Computed values

Crystal & Space group & Functional & Remark & Result \\
\hline
Rb(N2)(N3) & Pmmn, orthorhombic & r2SCAN+rVV10 & - & electron effective mass parallel to the layers 3.2 m_0; conduction-band density-of-states effective mass 9.5 m_0; conduction-band effective DOS at 300 K 7.4e+20 per cm³; energy separation to the next conduction band 0.10 eV; valence-band hole effective mass 3.9 m_0; effective hole mass in the layer plane 3.6 m_0 \\
C4H11N2O6P & P2_1, monoclinic & r2SCAN+rVV10 & - & minimum H–O interatomic distance 1.00 Å; minimum H–N interatomic distance 1.02 Å; minimum C–H interatomic distance 1.09 Å; minimum C–O interatomic distance 1.22 Å; minimum H–P interatomic distance 1.40 Å; minimum P–O interatomic distance 1.51 Å \\
intermetallic Au2Bi & I4/mmm, tetragonal & r²SCAN & - & density of states at the Fermi level 0.34 per eV per atom \\
Pb2VO2(SeO3)2Cl & P2_1, monoclinic & r²SCAN & - & elastic stiffness C44 25.8 GPa; elastic stiffness C55 22.3 GPa; elastic stiffness C66 29.3 GPa; elastic stiffness C15 7.4 GPa; elastic stiffness C25 3.5 GPa; elastic stiffness C35 8.1 GPa \\
CsRb5H6 (cesium rubidium hydride) & C2/m, monoclinic & r2SCAN+rVV10 & - & mh* (4° from a) 1.0 m_0; mh at 4° to the (001) plane normal 1.0 m_0; mh* along b 1.0 m_0 \\
NaReO2F4 & P-42_1m, tetragonal & r2SCAN+rVV10 & - & enthalpy of formation -2.43 eV/atom \\
Ba2FeRuO6 (barium iron ruthenium oxide) & Fm-3m, cubic & r2SCAN+U & - & Ba-site Vzz 0.25 ×10²¹ V/m²; (Vxx − Vyy)/Vzz at the Ba site 0.00; magnitude of the Ba quadrupole coupling constant 1.45 MHz; highest nuclear quadrupole resonance frequency of barium 0.724 MHz; Fe-site Vzz 0.25 ×10²¹ V/m²; (Vxx − Vyy)/Vzz at the Fe site 0.00 \\
NiGaSi (nickel gallium silicide) & P4/nmm, tetragonal & r²SCAN & metallic, and in good metals electrons carry most of the heat & Pugh ratio (K/G) 2.80; speed of longitudinal sound waves 5.88 km s⁻¹; transverse sound velocity 2.90 km s⁻¹; mean sound velocity vm 3.25 km s⁻¹; ΘD 404 K; glass limit of κ_lat 1.1 W m⁻¹ K⁻¹ \\
LaMgH5 (lanthanum magnesium hydride) & Cmcm, orthorhombic & r²SCAN & - & minimum Mg–H interatomic distance 1.89 Å; minimum La–H interatomic distance 2.45 Å \\
C12H12N4O8P2Zn2 & P21/c & HSE06 & - & computed Eg 4.63 eV \\
NaLiAg2Cl4 & Pmn21 & r2SCAN+rVV10 & - & E(VB) − E(VB−1) 0.00 eV \\
RbLi2PuCl6 & R-3 & r2SCAN+U & - & Pu atomic magnetic moment μ(Pu) 4.72 μB \\
Ca5AuPb4 & P4/mmm & r²SCAN & - & Ca 3d projected DOS at the Fermi level (states/eV per Ca atom) 0.25; Au 5d projected DOS at the Fermi level (states/eV per Au atom) 0.036; Pb 6s projected DOS at the Fermi level (states/eV per Pb atom) 0.043; Pb 6p projected DOS at the Fermi level (states/eV per Pb atom) 0.43 \\
CaCuScTe2S & Cmcm, orthorhombic & r²SCAN & - & enthalpy of formation -1.40 eV/atom \\
TlF4 (thallium fluoride) & C2/m, monoclinic & HSE06 & - & computed Eg 4.37 eV \\
intermetallic Ba2Ag3ZnSn4 & P-4m2, tetragonal & r²SCAN & - & Ba 5p electron count per atom (filled states) 6.0; centroid of the occupied Ba 5p PDOS (EF = 0) -13.68 eV; Ag 4d electron count per atom (filled states) 9.8; centroid of the occupied Ag 4d PDOS (EF = 0) -5.06 eV; Zn 3d electron count per atom (filled states) 10; centroid of the occupied Zn 3d PDOS (EF = 0) -7.32 eV \\
Sr3Th3NpN8 (strontium thorium neptunium nitride) & R-3m, rhombohedral & r2SCAN shifted to the HSE06 gap & - & refractive index at 589 nm (E ⊥ c) 2.76; refractive index nc at 589 nm 2.44 \\
PbRuF5 (lead ruthenium fluoride) & C2/c, monoclinic & r²SCAN & - & average volume per atom 17.1 Å³/atom \\
intermetallic La3Cu4Ag2 & C2/m, monoclinic & r²SCAN & - & product of resistivity and electron mean free path along the least favourable axis 19.4 ×10⁻¹⁶ Ω m² \\
Be2Ge2AsP3 & C2 & r²SCAN & - & average QTAIM charge of Be 1.59 e; average QTAIM charge of Ge 0.69 e; average QTAIM charge of As -1.00 e; average QTAIM charge of P -1.19 e \\
NaMg2AlF8 (sodium magnesium aluminum fluoride) & Cmmm, orthorhombic & r²SCAN & - & Al 3p electron count per atom (filled states) 0.5; occupied Al 3p band center relative to the valence band maximum -3.46 eV; F 2p electron count per atom (filled states) 5.8; occupied F 2p band center relative to the valence band maximum -1.84 eV \\
Zr2RhAs (zirconium rhodium arsenide) & Amm2, orthorhombic & r²SCAN & - & ε2^inter(0.5 eV) 64; ε2^inter(0.75 eV) 40; ε2^inter(1 eV) 31; ε2^inter(1.25 eV) 21; ε2^inter(1.5 eV) 22; ε2^inter(2 eV) 25 \\
intermetallic Ca3Mg2Al & P4/mmm, tetragonal & r²SCAN & - & ε2^inter(0.5 eV) 67; ε2^inter(0.75 eV) 25; ε2^inter(1 eV) 12; ε2^inter(1.25 eV) 8.1; ε2^inter(1.5 eV) 13; ε2^inter(2 eV) 12 \\
Tb5Sb3 (terbium antimonide) & P6_3/mcm, hexagonal & r2SCAN+rVV10 & 4f levels left out & Fermi-level density of states g(EF) in the presence of SOC 0.68 per eV per atom \\
intermetallic FePd3Cu2 & P4/mmm, tetragonal & r²SCAN & - & Fe atomic magnetic moment μ(Fe) 3.46 μB \\
La3Zn4Ge2 (lanthanum zinc germanide) & C2/m, monoclinic & r²SCAN & - & average volume per atom 23.2 Å³/atom \\
intermetallic Ba3AgTl2 & Cmmm, orthorhombic & r²SCAN & - & Fermi-level density of states g(EF) in the presence of SOC 0.50 per eV per atom \\
Ba2CaFeO6 (barium calcium iron oxide) & Fm-3m, cubic & r2SCAN+U & - & minimum Fe–O interatomic distance 1.85 Å; minimum Ca–O interatomic distance 2.27 Å; minimum Ba–O interatomic distance 2.92 Å \\
Zr2FeRu5B2 (zirconium iron ruthenium boride) & P4/mbm, tetragonal & r²SCAN & - & volume dependence of the magnetic moment, ∂ln m/∂ln V 0.87; hydrostatic bulk modulus 246 GPa \\
LiBaLaSe3 (lithium barium lanthanum selenide) & Cmcm, orthorhombic & r2SCAN+rVV10 & - & electron effective mass along [100] 0.37 m_0; effective electron mass in the b direction 0.59 m_0; c-axis electron effective mass 0.81 m_0 \\
Y6IrCl10 (yttrium iridium chloride) & P-1, triclinic & r2SCAN+rVV10 & - & Y 4d projected DOS at the Fermi level (states/eV per Y atom) 0.20; Ir 5d projected DOS at the Fermi level (states/eV per Ir atom) 0.005; Cl 3p projected DOS at the Fermi level (states/eV per Cl atom) 0.011 \\
Tl3Mg2Cl7 (thallium magnesium chloride) & Cmmm, orthorhombic & HSE06 & - & computed Eg 4.49 eV \\